Simulation summary

Crystal & Space group & System & Theory & Remark & Result \\
\hline
ScGe3Te6 & P21/m & - & r2SCAN+rVV10 & - & rigidity modulus 14 GPa; Young's modulus of elasticity 36 GPa \\
TmPtGa$_{5}$ intermetallic & P4/mmm & (100) slab & r2SCAN & - & specific surface energy 0.92 J/m2 \\
yttrium gallium nitride (Y$_{4}$Ga$_{2}$N) & I4/mmm & (001) slab & r2SCAN+rVV10 & - & workfunction 2.94 eV \\
Cl24 Re1 Rh7 Se36 & P1 & - & HSE06 & - & calculated bandgap energy 1.18 eV \\
CuIn$_{3}$P$_{2}$S$_{2}$(001) surface & P$\bar{4}$m2 & - & r2SCAN+rVV10 & may be polar & specific surface energy 1.09 J/m2 \\
Zr$_{5}$C$_{3}$N$_{2}$ & R$\bar{3}$m & native N interstitial & r2SCAN & - & relaxation volume of one N interstitial 9.5 Å^3; difference in total cell magnetic moment (with minus without one interstitial N atom) 0.00 μ_B \\
Sr2CeTaO6 & C2/m & - & r2SCAN+rVV10 & - & average volume per atom 14.8 Å3/atom \\
Zr$_{2}$BS MAX phase(0001) surface & - & - & RPA, on RPBE's structures & - & CO adsorption energy E$_{ads}$ calculated within the random-phase approximation (RPA) -2.79 eV \\
calcium iron oxide (CaFe$_{2}$O$_{4}$) & Pnma & - & r2SCAN & - & particle elongation (Gibbs–Wulff construction) 1; equilibrium crystal shape (ECS) flatness 1.274; mean specific surface energy of the Wulff polyhedron 1.15 J/m2; formation energy at a particle size of 5 nm -2.043 eV per atom; sphericity of the Wulff shape 0.93 \\
NiCd$_{4}$Zn$_{3}$Sn$_{8}$Sb$_{16}$ & I$\bar{4}$ & - & r2SCANh & - & average volume per atom 32.4 Å3/atom \\
Y$_{2}$MoO$_{3}$(SeO$_{3}$)$_{3}$ & P$\bar{1}$ & - & r2SCAN & - & rigidity modulus 42 GPa; Young's modulus of elasticity 108 GPa \\
Ce$_{2}$NBr & P6$_{3}$/mmc & - & r2SCAN & - & net magnetic moment μ 0.00 μ_B/atom \\